compound & space group & case & functional & remark & result \\
\hline
F6 In2 Sn1 Zn1 & R$\bar{3}$, No. 148 & - & r²SCAN & has imaginary modes; without LO-TO splitting & highest-frequency Γ mode without LO–TO splitting 420 1/cm \\
Ca1 F12 Nb2 & C2, No. 5 & holes & r2SCAN+SOC & The holes are so heavy that they may hop rather than move in bands, which the calculation assumes & thermopower at 900 K for a doping level of 1e+18 cm⁻³ 979 uV/K; thermopower at 900 K for a doping level of 1e+19 cm⁻³ 781 uV/K; thermopower at 900 K for a doping level of 1e+20 cm⁻³ 583 uV/K; thermopower at 900 K for a doping level of 1e+21 cm⁻³ 384 uV/K \\
Ca2 Mn1 O6 Sb1 & P$\bar{1}$, No. 2 & temp. 300 K & r2SCAN+U & - & lattice thermal conductivity κ$_L$ of an individual 100 nm crystallite along the a axis 3.8 W m⁻¹ K⁻¹; b-axis κ$_{ph}$ within one 100 nm crystallite 3.5 W m⁻¹ K⁻¹; c-axis lattice thermal conductivity of a single 100 nm grain 4.5 W m⁻¹ K⁻¹ \\
Ba2 S6 Sc1 Ta1 & P2$_1$/c, No. 14 & holes & r2SCAN+SOC & The undoped crystal's own electrons and holes change the coefficient by 10 μV/K or more up to 10¹⁹ per cm³ at 900 K, and the second set's often at heavier doping and lower temperature too. Those values, of which some even have their sign reversed, hang on the gap, and on giving electrons and holes the same relaxation time. r2SCAN usually makes a gap too narrow. HSE06 gives these bands a gap of 1.47 eV & thermopower at 600 K for a doping level of 1e+18 cm⁻³ 765 uV/K; thermopower at 600 K for a doping level of 1e+19 cm⁻³ 568 uV/K; thermopower at 600 K for a doping level of 1e+20 cm⁻³ 370 uV/K; thermopower at 600 K for a doping level of 1e+21 cm⁻³ 182 uV/K \\